DFT results

r2SCAN+rVV10 predicts that Mg3 Nb6 O11 (P3̄m1) has a rigidity modulus of 95 GPa and a tensile modulus of 246 GPa.

r2SCAN+rVV10 predicts that Ge3SiTe6 (R3) has a rigidity modulus of 10 GPa and a tensile modulus of 26 GPa.

GGA-PBEsol gives TiNb4O5 (P4/mmm) a rigidity modulus of 156 GPa and a tensile modulus of 389 GPa.

r2SCAN+U gives Ba1 Cu2 O2 (I4₁/amd) a rigidity modulus of 23.1 GPa and a tensile modulus of 63 GPa.